DFT results

[HSE06 hybrid DFT] A-type La2O3, H interstitial defect next to La-site Zr, charge +1, spin 1/2, about C1 symmetry, nucleus: La with 7 O at 2.33 to 2.87 Å and 1 H at 2.69 Å, 2.69 Å from the atom with the most spin (remark: hardly checked against measurements for such a metal; this charge is never the stable one; the isotropic part lacks core polarization): A_iso(¹³⁹La) = 32.2 MHz, anisotropic ¹³⁹La hyperfine coupling constant b (A∥ = a + 2b) = 6.95 MHz